NaV₄O₈ (P4₁)
functional: r2SCAN+U
magnetic moment: 0.38 μB/atom

ScRu₃Au (P2/c)
functional: r2SCAN
magnetic moment: 0.00 μB/atom

HfTi₂O₅ (P2₁/c)
functional: HSE06
magnetic moment: 0.00 μB/atom

NiCo₃S₄ (R3̄m)
functional: r2SCAN+rVV10
magnetic moment: 0.00 μB/atom